Computed values

| Formula | Case | Functional | Remark | Result |
|---|---|---|---|---|
| adsorbate-free m-ZrO₂(001) | etch step CH2F2(g) → CH2F (on 1 O and 1 Zr) + F (on 2 Zr), with the surface's Zr-O parted (CH2F2 breaking its C-F bond), 1.07 nm² cell | r2SCAN+rVV10 | the surface is metastable, as it has a lower form | qTS(Zr) of the reacting atom (Bader) 2.69 e; qTS(O) of the reacting atom (Bader) -1.26 e; qTS(C) of the reacting atom (Bader) 0.83 e; qTS(F) of the reacting atom (Bader) -0.74 e |
| β-ZrF4(100) | ligand transfer F* + SiCl4 → Cl* + SiFCl3, which hands Cl to a top Zr atom (originally bonded to 6 F; already with 1 Cl in place of as many F), 1.54 nm² cell | r2SCAN+rVV10 | - | qTS(Zr) of the reacting atom (Bader) 2.76 e; qTS(F) of the reacting atom (Bader) -0.83 e; qTS(Si) of the reacting atom (Bader) 3.02 e; qTS(Cl) of the reacting atom (Bader) -0.69 e |